Relaxed structures from a DFT study of these cases:
- a 2-atom Re cluster on bare ZrN(100)
- a single Re adatom on bare ZrN(100)
- a 3-atom Re cluster on bare ZrN(100)
- a 4-atom Re cluster on bare ZrN(100)
- a 5-atom Re cluster on bare ZrN(100)
- a 6-atom Re cluster on bare ZrN(100)

They can include metastable forms and reference structures, such as a clean host or a free molecule. Learned potentials proposed many of the starting structures, and made any amorphous part.

A slab (N52ReZr52, net moment 0.7 μB), relaxed in r2SCAN+rVV10 with the first 52 atoms held:
105
Lattice="11.6696 0 0 0 11.6696 0 0 0 25.4" pbc="T T F"
N 0 0 2
Zr 2.244 0.449 2
N 4.488 0.898 2
Zr 6.732 1.346 2
N 8.977 1.795 2
Zr 11.221 2.244 2
N 1.795 2.693 2
Zr 4.04 3.142 2
N 6.284 3.591 2
Zr 8.528 4.04 2
N 10.772 4.488 2
Zr 1.346 4.937 2
N 3.591 5.386 2
Zr 5.835 5.835 2
N 8.079 6.284 2
Zr 10.323 6.732 2
N 0.898 7.181 2
Zr 3.142 7.63 2
N 5.386 8.079 2
Zr 7.63 8.528 2
N 9.874 8.977 2
Zr 0.449 9.425 2
N 2.693 9.874 2
Zr 4.937 10.323 2
N 7.181 10.772 2
Zr 9.425 11.221 2
Zr 0 0 4.289
N 2.244 0.449 4.289
Zr 4.488 0.898 4.289
N 6.732 1.346 4.289
Zr 8.977 1.795 4.289
N 11.221 2.244 4.289
Zr 1.795 2.693 4.289
N 4.04 3.142 4.289
Zr 6.284 3.591 4.289
N 8.528 4.04 4.289
Zr 10.772 4.488 4.289
N 1.346 4.937 4.289
Zr 3.591 5.386 4.289
N 5.835 5.835 4.289
Zr 8.079 6.284 4.289
N 10.323 6.732 4.289
Zr 0.898 7.181 4.289
N 3.142 7.63 4.289
Zr 5.386 8.079 4.289
N 7.63 8.528 4.289
Zr 9.874 8.977 4.289
N 0.449 9.425 4.289
Zr 2.693 9.874 4.289
N 4.937 10.323 4.289
Zr 7.181 10.772 4.289
N 9.425 11.221 4.289
N 11.667 0.008 6.611
Zr 2.246 0.447 6.578
N 4.497 0.9 6.611
Zr 6.742 1.362 6.568
Zr 11.206 2.253 6.568
N 1.792 2.692 6.617
Zr 4.048 3.144 6.575
Zr 8.528 4.04 6.576
Zr 1.338 4.935 6.575
N 3.594 5.387 6.617
Zr 5.85 5.825 6.568
Zr 10.314 6.718 6.568
N 0.889 7.179 6.611
Zr 3.14 7.632 6.578
N 5.388 8.071 6.611
Zr 7.632 8.519 6.575
N 9.875 8.973 6.617
Zr 0.451 9.427 6.578
N 2.693 9.874 6.595
Zr 4.935 10.321 6.578
N 7.18 10.775 6.617
Zr 9.423 11.229 6.575
N 8.979 1.787 6.653
N 6.276 3.588 6.653
N 10.78 4.491 6.653
N 8.077 6.292 6.653
N 8.528 4.039 8.645
Zr 4.477 0.879 8.774
N 6.714 1.314 8.847
N 11.253 2.226 8.847
Zr 1.807 2.685 8.776
Zr 3.579 5.394 8.776
N 5.802 5.854 8.847
N 10.342 6.765 8.847
Zr 0.909 7.2 8.774
Zr 5.367 8.09 8.774
Zr 9.882 8.988 8.776
Zr 2.693 9.874 8.775
Zr 7.173 10.761 8.776
Zr 0.019 11.659 8.774
N 2.238 0.454 8.93
Zr 8.974 1.808 8.922
N 4.055 3.148 8.923
Zr 6.297 3.593 8.922
Zr 10.759 4.486 8.922
N 1.331 4.931 8.923
Zr 8.082 6.27 8.923
N 3.148 7.625 8.93
N 7.636 8.512 8.923
N 0.444 9.419 8.93
N 4.942 10.329 8.93
N 9.42 11.236 8.923
Re 8.527 4.041 10.581

A slab (N52ReZr52), relaxed in RPBE with the first 52 atoms held:
105
Lattice="11.6696 0 0 0 11.6696 0 0 0 25.4" pbc="T T F"
N 0 0 2
Zr 2.244 0.449 2
N 4.488 0.898 2
Zr 6.732 1.346 2
N 8.977 1.795 2
Zr 11.221 2.244 2
N 1.795 2.693 2
Zr 4.04 3.142 2
N 6.284 3.591 2
Zr 8.528 4.04 2
N 10.772 4.488 2
Zr 1.346 4.937 2
N 3.591 5.386 2
Zr 5.835 5.835 2
N 8.079 6.284 2
Zr 10.323 6.732 2
N 0.898 7.181 2
Zr 3.142 7.63 2
N 5.386 8.079 2
Zr 7.63 8.528 2
N 9.874 8.977 2
Zr 0.449 9.425 2
N 2.693 9.874 2
Zr 4.937 10.323 2
N 7.181 10.772 2
Zr 9.425 11.221 2
Zr 0 0 4.289
N 2.244 0.449 4.289
Zr 4.488 0.898 4.289
N 6.732 1.346 4.289
Zr 8.977 1.795 4.289
N 11.221 2.244 4.289
Zr 1.795 2.693 4.289
N 4.04 3.142 4.289
Zr 6.284 3.591 4.289
N 8.528 4.04 4.289
Zr 10.772 4.488 4.289
N 1.346 4.937 4.289
Zr 3.591 5.386 4.289
N 5.835 5.835 4.289
Zr 8.079 6.284 4.289
N 10.323 6.732 4.289
Zr 0.898 7.181 4.289
N 3.142 7.63 4.289
Zr 5.386 8.079 4.289
N 7.63 8.528 4.289
Zr 9.874 8.977 4.289
N 0.449 9.425 4.289
Zr 2.693 9.874 4.289
N 4.937 10.323 4.289
Zr 7.181 10.772 4.289
N 9.425 11.221 4.289
N 11.668 0.007 6.638
Zr 2.246 0.448 6.618
N 4.496 0.9 6.638
Zr 6.74 1.358 6.609
Zr 11.21 2.251 6.609
N 1.793 2.693 6.644
Zr 4.046 3.143 6.612
Zr 8.528 4.04 6.623
Zr 1.34 4.936 6.613
N 3.594 5.386 6.644
Zr 5.846 5.828 6.609
Zr 10.316 6.721 6.609
N 0.89 7.179 6.638
Zr 3.14 7.631 6.618
N 5.388 8.072 6.638
Zr 7.631 8.521 6.613
N 9.875 8.974 6.644
Zr 0.45 9.427 6.618
N 2.693 9.874 6.626
Zr 4.936 10.322 6.618
N 7.181 10.775 6.644
Zr 9.424 11.228 6.613
N 8.979 1.789 6.684
N 6.277 3.588 6.684
N 10.778 4.491 6.684
N 8.077 6.29 6.684
N 8.528 4.039 8.717
Zr 4.477 0.877 8.829
Zr 1.809 2.684 8.829
Zr 3.577 5.395 8.829
Zr 0.909 7.202 8.829
Zr 5.365 8.091 8.829
Zr 9.883 8.99 8.829
Zr 2.693 9.874 8.831
Zr 7.172 10.758 8.829
Zr 0.021 11.658 8.829
N 6.714 1.314 8.929
N 11.253 2.225 8.929
N 5.802 5.854 8.929
N 10.342 6.765 8.929
N 2.239 0.453 9.009
Zr 8.977 1.801 8.974
N 4.053 3.148 9.005
Zr 6.289 3.591 8.975
Zr 10.767 4.489 8.975
N 1.333 4.931 9.005
Zr 8.079 6.278 8.975
N 3.147 7.626 9.009
N 7.636 8.514 9.005
N 0.445 9.421 9.009
N 4.941 10.328 9.009
N 9.42 11.234 9.005
Re 8.528 4.04 10.669

A slab (N52ReZr52), relaxed in PBEsol with the first 52 atoms held:
105
Lattice="11.6696 0 0 0 11.6696 0 0 0 25.4" pbc="T T F"
N 0 0 2
Zr 2.244 0.449 2
N 4.488 0.898 2
Zr 6.732 1.346 2
N 8.977 1.795 2
Zr 11.221 2.244 2
N 1.795 2.693 2
Zr 4.04 3.142 2
N 6.284 3.591 2
Zr 8.528 4.04 2
N 10.772 4.488 2
Zr 1.346 4.937 2
N 3.591 5.386 2
Zr 5.835 5.835 2
N 8.079 6.284 2
Zr 10.323 6.732 2
N 0.898 7.181 2
Zr 3.142 7.63 2
N 5.386 8.079 2
Zr 7.63 8.528 2
N 9.874 8.977 2
Zr 0.449 9.425 2
N 2.693 9.874 2
Zr 4.937 10.323 2
N 7.181 10.772 2
Zr 9.425 11.221 2
Zr 0 0 4.289
N 2.244 0.449 4.289
Zr 4.488 0.898 4.289
N 6.732 1.346 4.289
Zr 8.977 1.795 4.289
N 11.221 2.244 4.289
Zr 1.795 2.693 4.289
N 4.04 3.142 4.289
Zr 6.284 3.591 4.289
N 8.528 4.04 4.289
Zr 10.772 4.488 4.289
N 1.346 4.937 4.289
Zr 3.591 5.386 4.289
N 5.835 5.835 4.289
Zr 8.079 6.284 4.289
N 10.323 6.732 4.289
Zr 0.898 7.181 4.289
N 3.142 7.63 4.289
Zr 5.386 8.079 4.289
N 7.63 8.528 4.289
Zr 9.874 8.977 4.289
N 0.449 9.425 4.289
Zr 2.693 9.874 4.289
N 4.937 10.323 4.289
Zr 7.181 10.772 4.289
N 9.425 11.221 4.289
Zr 6.74 1.359 6.55
Zr 10.315 6.72 6.55
N -0.001 0.006 6.582
Zr 2.245 0.448 6.553
N 4.494 0.899 6.582
N 8.979 1.786 6.615
Zr 11.208 2.252 6.55
N 1.794 2.692 6.585
Zr 4.047 3.144 6.552
N 6.274 3.588 6.615
Zr 8.528 4.04 6.562
N 10.781 4.491 6.615
Zr 1.339 4.935 6.553
N 3.592 5.387 6.585
Zr 5.848 5.827 6.55
N 8.076 6.293 6.615
N 0.892 7.18 6.582
Zr 3.14 7.631 6.553
N 5.387 8.073 6.582
Zr 7.632 8.52 6.553
N 9.875 8.975 6.585
Zr 0.45 9.427 6.553
N 2.693 9.874 6.571
Zr 4.936 10.322 6.553
N 7.181 10.774 6.585
Zr 9.424 11.228 6.553
N 8.528 4.04 8.621
Zr 4.479 0.879 8.726
Zr 1.806 2.684 8.727
Zr 3.58 5.395 8.727
Zr 0.906 7.2 8.726
Zr 5.368 8.088 8.727
Zr 9.883 8.987 8.727
Zr 2.693 9.874 8.727
Zr 7.172 10.761 8.727
Zr 0.018 11.661 8.726
N 6.712 1.312 8.825
Zr 8.976 1.8 8.849
N 11.256 2.224 8.825
Zr 6.288 3.591 8.849
Zr 10.767 4.488 8.849
N 5.8 5.856 8.825
Zr 8.079 6.279 8.85
N 10.344 6.768 8.825
N 2.24 0.452 8.884
N 4.052 3.147 8.88
N 1.334 4.932 8.88
N 3.146 7.628 8.884
N 7.635 8.516 8.88
N 0.446 9.421 8.884
N 4.94 10.328 8.884
N 9.421 11.233 8.88
Re 8.528 4.04 10.52

A slab (N52Re2Zr52, net moment 3.3 μB), relaxed in r2SCAN+rVV10 with the first 52 atoms held:
106
Lattice="11.6696 0 0 0 11.6696 0 0 0 25.4" pbc="T T F"
N 0 0 2
Zr 2.244 0.449 2
N 4.488 0.898 2
Zr 6.732 1.346 2
N 8.977 1.795 2
Zr 11.221 2.244 2
N 1.795 2.693 2
Zr 4.04 3.142 2
N 6.284 3.591 2
Zr 8.528 4.04 2
N 10.772 4.488 2
Zr 1.346 4.937 2
N 3.591 5.386 2
Zr 5.835 5.835 2
N 8.079 6.284 2
Zr 10.323 6.732 2
N 0.898 7.181 2
Zr 3.142 7.63 2
N 5.386 8.079 2
Zr 7.63 8.528 2
N 9.874 8.977 2
Zr 0.449 9.425 2
N 2.693 9.874 2
Zr 4.937 10.323 2
N 7.181 10.772 2
Zr 9.425 11.221 2
Zr 0 0 4.289
N 2.244 0.449 4.289
Zr 4.488 0.898 4.289
N 6.732 1.346 4.289
Zr 8.977 1.795 4.289
N 11.221 2.244 4.289
Zr 1.795 2.693 4.289
N 4.04 3.142 4.289
Zr 6.284 3.591 4.289
N 8.528 4.04 4.289
Zr 10.772 4.488 4.289
N 1.346 4.937 4.289
Zr 3.591 5.386 4.289
N 5.835 5.835 4.289
Zr 8.079 6.284 4.289
N 10.323 6.732 4.289
Zr 0.898 7.181 4.289
N 3.142 7.63 4.289
Zr 5.386 8.079 4.289
N 7.63 8.528 4.289
Zr 9.874 8.977 4.289
N 0.449 9.425 4.289
Zr 2.693 9.874 4.289
N 4.937 10.323 4.289
Zr 7.181 10.772 4.289
N 9.425 11.221 4.289
N 0.006 0.002 6.62
Zr 2.261 0.441 6.575
Zr 6.728 1.343 6.551
N 8.979 1.803 6.614
Zr 11.232 2.252 6.573
N 1.8 2.683 6.602
Zr 4.037 3.118 6.574
N 6.284 3.591 6.621
Zr 8.53 4.064 6.574
N 10.767 4.498 6.602
Zr 1.335 4.929 6.573
N 3.588 5.379 6.614
Zr 5.839 5.839 6.551
Zr 10.306 6.74 6.575
N 0.892 7.179 6.62
Zr 3.138 7.637 6.551
N 5.377 8.069 6.612
Zr 7.625 8.531 6.63
Zr 0.449 9.425 6.584
Zr 4.942 10.32 6.63
N 7.19 10.782 6.612
Zr 9.429 11.214 6.551
N 4.497 0.891 6.656
N 8.07 6.291 6.656
N 9.876 8.984 6.658
N 2.691 9.867 6.658
Zr 0.006 0.017 8.779
N 6.77 1.396 8.845
Zr 9.01 1.845 8.766
Zr 1.787 2.69 8.776
Zr 6.284 3.591 8.778
Zr 10.78 4.491 8.776
Zr 3.557 5.336 8.766
N 5.798 5.786 8.845
Zr 0.892 7.164 8.779
N 3.104 7.573 8.846
N 7.627 8.532 8.756
N 4.94 10.319 8.756
N 9.463 11.278 8.846
N 2.25 0.446 8.891
Zr 4.492 0.914 8.882
N 11.234 2.249 8.926
N 4.042 3.124 8.93
N 8.525 4.057 8.93
N 1.333 4.932 8.926
Zr 8.076 6.267 8.882
N 10.318 6.736 8.891
Zr 5.314 7.978 8.902
Zr 9.896 8.989 8.884
N 0.449 9.425 8.938
Zr 2.672 9.861 8.884
Zr 7.254 10.873 8.902
Re 7.27 8.768 10.697
Re 5.297 10.082 10.697

A slab (N52Re2Zr52, net moment 2.7 μB), relaxed in RPBE with the first 52 atoms held:
106
Lattice="11.6696 0 0 0 11.6696 0 0 0 25.4" pbc="T T F"
N 0 0 2
Zr 2.244 0.449 2
N 4.488 0.898 2
Zr 6.732 1.346 2
N 8.977 1.795 2
Zr 11.221 2.244 2
N 1.795 2.693 2
Zr 4.04 3.142 2
N 6.284 3.591 2
Zr 8.528 4.04 2
N 10.772 4.488 2
Zr 1.346 4.937 2
N 3.591 5.386 2
Zr 5.835 5.835 2
N 8.079 6.284 2
Zr 10.323 6.732 2
N 0.898 7.181 2
Zr 3.142 7.63 2
N 5.386 8.079 2
Zr 7.63 8.528 2
N 9.874 8.977 2
Zr 0.449 9.425 2
N 2.693 9.874 2
Zr 4.937 10.323 2
N 7.181 10.772 2
Zr 9.425 11.221 2
Zr 0 0 4.289
N 2.244 0.449 4.289
Zr 4.488 0.898 4.289
N 6.732 1.346 4.289
Zr 8.977 1.795 4.289
N 11.221 2.244 4.289
Zr 1.795 2.693 4.289
N 4.04 3.142 4.289
Zr 6.284 3.591 4.289
N 8.528 4.04 4.289
Zr 10.772 4.488 4.289
N 1.346 4.937 4.289
Zr 3.591 5.386 4.289
N 5.835 5.835 4.289
Zr 8.079 6.284 4.289
N 10.323 6.732 4.289
Zr 0.898 7.181 4.289
N 3.142 7.63 4.289
Zr 5.386 8.079 4.289
N 7.63 8.528 4.289
Zr 9.874 8.977 4.289
N 0.449 9.425 4.289
Zr 2.693 9.874 4.289
N 4.937 10.323 4.289
Zr 7.181 10.772 4.289
N 9.425 11.221 4.289
N 0.004 0.002 6.644
Zr 2.257 0.443 6.614
Zr 6.729 1.342 6.591
N 8.979 1.802 6.639
Zr 11.231 2.25 6.611
N 1.799 2.685 6.628
Zr 4.037 3.12 6.613
N 6.284 3.591 6.646
Zr 8.53 4.061 6.613
N 10.769 4.497 6.628
Zr 1.336 4.931 6.611
N 3.588 5.379 6.639
Zr 5.839 5.839 6.591
Zr 10.31 6.739 6.614
N 0.893 7.179 6.644
Zr 3.14 7.635 6.59
Zr 0.449 9.425 6.625
Zr 9.427 11.216 6.59
N 4.496 0.89 6.678
N 8.072 6.291 6.678
N 5.38 8.072 6.653
Zr 7.623 8.532 6.685
N 9.874 8.983 6.68
N 2.693 9.867 6.68
Zr 4.944 10.319 6.685
N 7.187 10.779 6.653
Zr 0.005 0.019 8.832
Zr 9.01 1.846 8.818
Zr 1.786 2.69 8.83
Zr 6.284 3.591 8.83
Zr 10.782 4.492 8.83
Zr 3.558 5.336 8.818
Zr 0.893 7.163 8.832
N 7.63 8.53 8.849
N 4.938 10.321 8.849
Zr 4.479 0.928 8.921
N 6.768 1.395 8.926
N 5.799 5.787 8.927
Zr 8.088 6.253 8.921
N 3.106 7.575 8.927
Zr 9.913 8.984 8.922
Zr 2.654 9.867 8.922
N 9.462 11.276 8.927
N 2.244 0.45 8.974
N 11.232 2.251 9.002
N 4.04 3.13 9.012
N 8.528 4.051 9.012
N 1.335 4.931 9.002
N 10.323 6.731 8.974
Zr 5.311 7.975 8.971
N 0.449 9.426 9.024
Zr 7.256 10.876 8.971
Re 7.273 8.766 10.8
Re 5.294 10.085 10.801

A slab (N52Re2Zr52, net moment 2.4 μB), relaxed in PBEsol with the first 52 atoms held:
106
Lattice="11.6696 0 0 0 11.6696 0 0 0 25.4" pbc="T T F"
N 0 0 2
Zr 2.244 0.449 2
N 4.488 0.898 2
Zr 6.732 1.346 2
N 8.977 1.795 2
Zr 11.221 2.244 2
N 1.795 2.693 2
Zr 4.04 3.142 2
N 6.284 3.591 2
Zr 8.528 4.04 2
N 10.772 4.488 2
Zr 1.346 4.937 2
N 3.591 5.386 2
Zr 5.835 5.835 2
N 8.079 6.284 2
Zr 10.323 6.732 2
N 0.898 7.181 2
Zr 3.142 7.63 2
N 5.386 8.079 2
Zr 7.63 8.528 2
N 9.874 8.977 2
Zr 0.449 9.425 2
N 2.693 9.874 2
Zr 4.937 10.323 2
N 7.181 10.772 2
Zr 9.425 11.221 2
Zr 0 0 4.289
N 2.244 0.449 4.289
Zr 4.488 0.898 4.289
N 6.732 1.346 4.289
Zr 8.977 1.795 4.289
N 11.221 2.244 4.289
Zr 1.795 2.693 4.289
N 4.04 3.142 4.289
Zr 6.284 3.591 4.289
N 8.528 4.04 4.289
Zr 10.772 4.488 4.289
N 1.346 4.937 4.289
Zr 3.591 5.386 4.289
N 5.835 5.835 4.289
Zr 8.079 6.284 4.289
N 10.323 6.732 4.289
Zr 0.898 7.181 4.289
N 3.142 7.63 4.289
Zr 5.386 8.079 4.289
N 7.63 8.528 4.289
Zr 9.874 8.977 4.289
N 0.449 9.425 4.289
Zr 2.693 9.874 4.289
N 4.937 10.323 4.289
Zr 7.181 10.772 4.289
N 9.425 11.221 4.289
Zr 6.728 1.341 6.536
Zr 11.231 2.25 6.546
Zr 1.336 4.931 6.546
Zr 5.84 5.84 6.536
Zr 3.14 7.636 6.535
Zr 9.427 11.214 6.535
N 0.004 0.003 6.585
Zr 2.259 0.443 6.554
N 4.495 0.892 6.61
N 8.981 1.804 6.582
N 1.799 2.687 6.574
Zr 4.039 3.12 6.553
N 6.284 3.591 6.585
Zr 8.528 4.061 6.552
N 10.769 4.495 6.574
N 3.587 5.378 6.582
N 8.072 6.29 6.61
Zr 10.308 6.739 6.554
N 0.893 7.178 6.585
N 5.379 8.071 6.588
Zr 7.623 8.532 6.612
N 9.876 8.983 6.612
Zr 0.449 9.425 6.563
N 2.692 9.868 6.612
Zr 4.944 10.319 6.612
N 7.188 10.78 6.588
Zr 0.005 0.017 8.73
Zr 9.007 1.844 8.72
Zr 1.788 2.687 8.727
Zr 6.284 3.591 8.728
Zr 10.78 4.494 8.727
Zr 3.561 5.338 8.72
Zr 0.893 7.164 8.73
Zr 4.479 0.933 8.802
N 6.771 1.397 8.823
N 5.796 5.785 8.823
Zr 8.088 6.249 8.802
N 3.103 7.57 8.821
Zr 5.306 7.966 8.844
N 7.626 8.532 8.751
Zr 9.918 8.983 8.803
Zr 2.649 9.868 8.803
N 4.942 10.319 8.751
Zr 7.261 10.885 8.844
N 9.464 11.281 8.822
N 2.244 0.452 8.861
N 11.233 2.253 8.875
N 4.037 3.131 8.886
N 8.53 4.051 8.886
N 1.334 4.929 8.875
N 10.324 6.729 8.861
N 0.449 9.426 8.897
Re 7.258 8.777 10.646
Re 5.309 10.075 10.646

A slab (N52Re3Zr52, net moment 2.8 μB), relaxed in r2SCAN+rVV10 with the first 52 atoms held:
107
Lattice="11.6696 0 0 0 11.6696 0 0 0 25.4" pbc="T T F"
N 0 0 2
Zr 2.244 0.449 2
N 4.488 0.898 2
Zr 6.732 1.346 2
N 8.977 1.795 2
Zr 11.221 2.244 2
N 1.795 2.693 2
Zr 4.04 3.142 2
N 6.284 3.591 2
Zr 8.528 4.04 2
N 10.772 4.488 2
Zr 1.346 4.937 2
N 3.591 5.386 2
Zr 5.835 5.835 2
N 8.079 6.284 2
Zr 10.323 6.732 2
N 0.898 7.181 2
Zr 3.142 7.63 2
N 5.386 8.079 2
Zr 7.63 8.528 2
N 9.874 8.977 2
Zr 0.449 9.425 2
N 2.693 9.874 2
Zr 4.937 10.323 2
N 7.181 10.772 2
Zr 9.425 11.221 2
Zr 0 0 4.289
N 2.244 0.449 4.289
Zr 4.488 0.898 4.289
N 6.732 1.346 4.289
Zr 8.977 1.795 4.289
N 11.221 2.244 4.289
Zr 1.795 2.693 4.289
N 4.04 3.142 4.289
Zr 6.284 3.591 4.289
N 8.528 4.04 4.289
Zr 10.772 4.488 4.289
N 1.346 4.937 4.289
Zr 3.591 5.386 4.289
N 5.835 5.835 4.289
Zr 8.079 6.284 4.289
N 10.323 6.732 4.289
Zr 0.898 7.181 4.289
N 3.142 7.63 4.289
Zr 5.386 8.079 4.289
N 7.63 8.528 4.289
Zr 9.874 8.977 4.289
N 0.449 9.425 4.289
Zr 2.693 9.874 4.289
N 4.937 10.323 4.289
Zr 7.181 10.772 4.289
N 9.425 11.221 4.289
N -0.001 0.003 6.627
Zr 2.258 0.444 6.564
N 4.482 0.902 6.626
Zr 6.731 1.338 6.636
Zr 11.204 2.251 6.577
N 1.793 2.689 6.613
Zr 4.047 3.135 6.567
N 6.278 3.59 6.648
Zr 8.521 4.028 6.565
N 10.757 4.485 6.606
Zr 1.337 4.944 6.574
N 3.59 5.387 6.623
Zr 5.832 5.835 6.584
N 8.076 6.283 6.625
Zr 10.328 6.726 6.573
N 0.908 7.187 6.604
Zr 3.147 7.642 6.566
Zr 7.617 8.531 6.554
N 9.874 8.982 6.625
Zr 0.464 9.423 6.579
N 2.7 9.879 6.641
Zr 4.946 10.326 6.634
N 7.2 10.759 6.588
Zr 9.415 11.229 6.551
N 8.97 1.793 6.661
N 5.387 8.077 6.665
Zr 11.663 0.005 8.778
N 2.2 0.481 8.848
N 6.72 1.362 8.755
Zr 1.762 2.714 8.764
Zr 10.771 4.503 8.772
Zr 3.567 5.386 8.776
Zr 8.089 6.29 8.776
Zr 0.886 7.173 8.77
N 7.656 8.49 8.821
Zr 9.905 8.959 8.775
N 4.921 10.326 8.756
N 9.468 11.213 8.819
Zr 4.434 0.935 8.941
Zr 8.976 1.815 8.922
N 11.204 2.248 8.92
N 3.99 3.169 8.852
Zr 6.287 3.624 8.884
N 8.536 4.061 8.857
N 1.339 4.945 8.918
N 5.825 5.845 8.929
N 10.317 6.728 8.918
N 3.123 7.615 8.857
Zr 5.367 8.068 8.927
N 0.447 9.431 8.926
Zr 2.66 9.856 8.878
Zr 7.278 10.711 8.911
Re 6.617 1.14 10.742
Re 5.069 10.503 10.743
Re 7.162 10.767 11.69

A slab (N52Re3Zr52), relaxed in r2SCAN+rVV10 with the first 52 atoms held:
107
Lattice="11.6696 0 0 0 11.6696 0 0 0 25.4" pbc="T T F"
N 0 0 2
Zr 2.244 0.449 2
N 4.488 0.898 2
Zr 6.732 1.346 2
N 8.977 1.795 2
Zr 11.221 2.244 2
N 1.795 2.693 2
Zr 4.04 3.142 2
N 6.284 3.591 2
Zr 8.528 4.04 2
N 10.772 4.488 2
Zr 1.346 4.937 2
N 3.591 5.386 2
Zr 5.835 5.835 2
N 8.079 6.284 2
Zr 10.323 6.732 2
N 0.898 7.181 2
Zr 3.142 7.63 2
N 5.386 8.079 2
Zr 7.63 8.528 2
N 9.874 8.977 2
Zr 0.449 9.425 2
N 2.693 9.874 2
Zr 4.937 10.323 2
N 7.181 10.772 2
Zr 9.425 11.221 2
Zr 0 0 4.289
N 2.244 0.449 4.289
Zr 4.488 0.898 4.289
N 6.732 1.346 4.289
Zr 8.977 1.795 4.289
N 11.221 2.244 4.289
Zr 1.795 2.693 4.289
N 4.04 3.142 4.289
Zr 6.284 3.591 4.289
N 8.528 4.04 4.289
Zr 10.772 4.488 4.289
N 1.346 4.937 4.289
Zr 3.591 5.386 4.289
N 5.835 5.835 4.289
Zr 8.079 6.284 4.289
N 10.323 6.732 4.289
Zr 0.898 7.181 4.289
N 3.142 7.63 4.289
Zr 5.386 8.079 4.289
N 7.63 8.528 4.289
Zr 9.874 8.977 4.289
N 0.449 9.425 4.289
Zr 2.693 9.874 4.289
N 4.937 10.323 4.289
Zr 7.181 10.772 4.289
N 9.425 11.221 4.289
Zr 6.735 1.365 6.549
Zr 4.041 3.152 6.542
Zr 7.629 8.518 6.542
Zr 4.934 10.305 6.55
N 0 0 6.599
Zr 2.232 0.425 6.577
N 4.484 0.89 6.62
N 8.962 1.813 6.636
Zr 11.2 2.243 6.573
N 1.787 2.685 6.617
N 6.277 3.58 6.62
N 10.76 4.491 6.649
Zr 1.337 4.939 6.562
N 3.572 5.373 6.623
Zr 5.835 5.835 6.593
N 8.098 6.297 6.622
Zr 10.333 6.731 6.562
N 0.91 7.179 6.65
N 5.393 8.09 6.621
N 9.883 8.985 6.617
Zr 0.469 9.427 6.573
N 2.707 9.857 6.636
N 7.185 10.78 6.62
Zr 9.438 11.245 6.577
Zr 8.502 4.058 6.66
Zr 3.168 7.612 6.659
N 5.835 5.835 8.663
Zr 0 0 8.778
Zr 4.463 0.857 8.766
Zr 8.988 1.784 8.836
Zr 1.756 2.641 8.77
N 3.985 3.065 8.826
Zr 10.788 4.479 8.838
Zr 0.883 7.19 8.838
N 7.684 8.605 8.826
Zr 9.914 9.028 8.77
Zr 2.682 9.885 8.835
Zr 7.207 10.813 8.767
N 2.237 0.432 8.935
N 6.696 1.319 8.864
N 11.207 2.243 8.922
Zr 6.212 3.51 8.935
N 8.482 4.07 8.87
N 1.318 4.883 8.878
Zr 3.53 5.288 8.938
Zr 8.14 6.382 8.937
N 10.352 6.787 8.877
N 3.189 7.599 8.87
Zr 5.457 8.159 8.935
N 0.463 9.427 8.922
N 4.974 10.351 8.864
N 9.433 11.238 8.935
Re 5.836 5.834 10.607
Re 7.877 4.476 10.764
Re 3.794 7.192 10.767

A slab (N52Re3Zr52, net moment 2 μB), relaxed in r2SCAN+rVV10 with the first 52 atoms held:
107
Lattice="11.6696 0 0 0 11.6696 0 0 0 25.4" pbc="T T F"
N 0 0 2
Zr 2.244 0.449 2
N 4.488 0.898 2
Zr 6.732 1.346 2
N 8.977 1.795 2
Zr 11.221 2.244 2
N 1.795 2.693 2
Zr 4.04 3.142 2
N 6.284 3.591 2
Zr 8.528 4.04 2
N 10.772 4.488 2
Zr 1.346 4.937 2
N 3.591 5.386 2
Zr 5.835 5.835 2
N 8.079 6.284 2
Zr 10.323 6.732 2
N 0.898 7.181 2
Zr 3.142 7.63 2
N 5.386 8.079 2
Zr 7.63 8.528 2
N 9.874 8.977 2
Zr 0.449 9.425 2
N 2.693 9.874 2
Zr 4.937 10.323 2
N 7.181 10.772 2
Zr 9.425 11.221 2
Zr 0 0 4.289
N 2.244 0.449 4.289
Zr 4.488 0.898 4.289
N 6.732 1.346 4.289
Zr 8.977 1.795 4.289
N 11.221 2.244 4.289
Zr 1.795 2.693 4.289
N 4.04 3.142 4.289
Zr 6.284 3.591 4.289
N 8.528 4.04 4.289
Zr 10.772 4.488 4.289
N 1.346 4.937 4.289
Zr 3.591 5.386 4.289
N 5.835 5.835 4.289
Zr 8.079 6.284 4.289
N 10.323 6.732 4.289
Zr 0.898 7.181 4.289
N 3.142 7.63 4.289
Zr 5.386 8.079 4.289
N 7.63 8.528 4.289
Zr 9.874 8.977 4.289
N 0.449 9.425 4.289
Zr 2.693 9.874 4.289
N 4.937 10.323 4.289
Zr 7.181 10.772 4.289
N 9.425 11.221 4.289
Zr 3.14 7.649 6.528
Zr 2.256 0.464 6.564
Zr 6.714 1.347 6.565
N 8.98 1.786 6.62
Zr 11.234 2.244 6.551
N 1.791 2.69 6.632
Zr 4.041 3.136 6.623
N 6.296 3.587 6.633
Zr 8.533 4.041 6.563
Zr 1.341 4.929 6.615
N 3.591 5.399 6.576
Zr 5.848 5.827 6.616
Zr 10.315 6.722 6.579
N 0.895 7.178 6.646
N 5.385 8.087 6.65
Zr 7.632 8.513 6.57
N 9.869 8.96 6.606
Zr 0.443 9.41 6.573
N 2.689 9.884 6.621
Zr 4.94 10.337 6.587
N 7.181 10.768 6.613
Zr 9.42 11.2 6.573
N 0.003 11.662 6.61
N 4.488 0.9 6.652
N 10.771 4.475 6.66
N 8.085 6.274 6.663
Zr 9 1.744 8.768
N 11.198 2.182 8.844
N 4.046 3.129 8.767
N 1.341 4.946 8.767
Zr 3.557 5.565 8.833
N 5.84 5.844 8.764
N 3.122 7.713 8.802
Zr 9.868 8.975 8.779
Zr 2.683 9.875 8.78
Zr 7.196 10.759 8.781
Zr 11.652 11.624 8.769
N 2.228 0.428 8.873
Zr 4.502 0.858 8.883
N 6.755 1.322 8.879
Zr 1.72 2.63 8.933
Zr 6.383 3.561 8.934
N 8.582 3.995 8.858
Zr 10.768 4.47 8.879
Zr 8.087 6.286 8.889
N 10.306 6.723 8.903
Zr 0.876 7.213 8.861
Zr 5.391 8.121 8.865
N 7.643 8.524 8.895
N 0.444 9.419 8.936
N 9.423 11.2 8.927
N 4.937 10.327 8.952
Re 3.955 3.585 10.709
Re 1.787 4.641 10.693
Re 5.55 5.395 10.693
